Crystal & Case & Theory & Remark & Result \\
\hline
clean TiN(100) versus amorphous SiO$_2$ with a surface OH density of 4.1 per nm² & initial uptake of MoCl5 after the inhibitor bis(dimethylamino)dimethylsilane (100 Pa; a full layer wherever it stays), at 10 Pa precursor & transition-state theory on rev-vdW-DF2//r2SCAN+rVV10 (no better than guessing on published processes) & this method missed its lab check on sticking probabilities; first steps on ideal surfaces, not a film's selectivity; one patch of a glass that a learned potential made; the slab has a lower form; this approach missed its lab check on selectivity & log10 of the uptake rate on TiN(100) over that on SiO2 (250 °C) 9.2 \\
H-covered Al0.25Ga0.75N(000-1) & reaction Mg(C5H5)2(g) + H* → MgC5H5* + C5H6(g) (exchange with a surface group; the molecule's C atom bonds to the surface group's H atom, and the rest of the molecule stays on the surface) at a surface N atom, H on three top atoms in four, 1.04 nm² cell & r2SCAN+rVV10 & not checked against measurements; one random arrangement of the alloy & adsorption energy before reaction (negative if bound) -0.80 eV; reaction energy (from the separated reactants to the separated products) 0.01 eV; reaction energy (from the separated reactants to the adsorbed products, before desorption) 0.36 eV \\
substrate-free Hf$_{0.5}$Zr$_{0.5}$O$_2$ film 5 cation layers thick, cut parallel to the (101) plane of the tetragonal P42/nmc crystal & indexed with a = 3.6 Å, b = 3.6 Å, c = 5.2 Å, alternating Hf/Zr layers, coverage of 3 NH$_3$ per 45 Å² surface cell on each side & r2SCAN+rVV10 & not checked against measurements & energy of the crystal that it was cut from relative to the bulk monoclinic (P21/c) phase 94.9 meV per cation \\
the reaction Rh(CH3CH(CH2)CH3)F* → RhF* + CH3CH(CH2)CH3* on Al/Rh-terminated RhAl(110) & - & harmonic transition-state theory on RPBE//rev-vdW-DF2 & further bonds break past the saddle & log10 of the forward rate constant in s⁻¹ (200 °C) 5.3; log10 of the forward rate constant in s⁻¹ (300 °C) 6.7; log10 of the forward rate constant in s⁻¹ (400 °C) 7.6; log10 of the backward rate constant in s⁻¹ (300 °C, per site at unit coverages) 10.2 \\
bare C54-TiSi2(001) & reaction MoO2Br2 → MoOBr2* + O*, 1.57 nm² cell & optB88-vdW//r2SCAN+rVV10 & not checked against measurements; other bonds change too; the slab has a lower form & reaction energy (from the separated reactants to the adsorbed products) -5.36 eV \\
c-BP & W$_\text{B}$ defect & hybrid DFT (HSE06) & - & highest stable charge 1 e; lowest stable charge -1 e \\
La,Ta-codoped polar orthorhombic HfO$_2$ (Pca2₁) with 3.12% La and 3.12% Ta on the cation sites & σ = 0, one Hf$_{30}$LaTaO$_{64}$ SQS supercell, coherent polarization reversal with polar/spacer layer exchange & DFT (r2SCAN) & not checked against measurements & energy of the reversed state relative to the start, with the dopants left in place 0.5 meV per formula unit; spontaneous polarization (half the charge switched along c) 51.0 μC/cm² \\
F-43m SiGe containing 2.2×10²⁰ cm⁻³ of N_Si defects (0.926% of Si sites) & chemically ordered alloy, periodic neutral impurities, r2SCAN lattice of the undoped host, spin-orbit coupling neglected & DFT (r2SCAN) & not checked against measurements & band velocity relative to the undoped band's (corrected for the array's band folding, conduction band, at the level that one electron per dopant would reach) 0.96; spectral weight kept by the unfolded band (conduction band, at the level that one electron per dopant would reach) 96 %; share of the band on N (conduction band, at the level that one electron per dopant would reach) 0.9 %; share of the band on the replaced atom before doping (conduction band, at the level that one electron per dopant would reach) 0.4 % \\